DFT results

ThNa2As2 in No. 164
functional: LC-ωPBE
cell volume per atom: 25.8 Å^3/atom